r2SCAN+rVV10 run on (0001) slab in vacuum with 10 cation layers cleaved from bulk wurtzite ZnO (space group P6_3mc), 2×2 surface unit cell, area 36 Å², 2 F⁻ added to the positively charged face and an equal number of H⁺ to the negatively charged face (remark: not checked against measurements) finished: percentage change from bulk in the separation of cation layers 7 and 8 (labelled from the positively polarised face) = 0.3 %, percentage change from bulk in the separation of cation layers 8 and 9 (labelled from the positively polarised face) = 0.3 %, percentage change from bulk in the separation of cation layers 9 and 10 (labelled from the positively polarised face) = 0.6 %